Simulation summary

* Ni2DyAs2 (space group I4/mmm), (103) facet: PET-MAD, on structures that it relaxed and DFT didn't (remark: on (103), nearest to Ni) dissociative adsorption energy of CH$_{4}$ with fragments on neighboring sites, relaxed and evaluated with a machine-learned potential 1.25 eV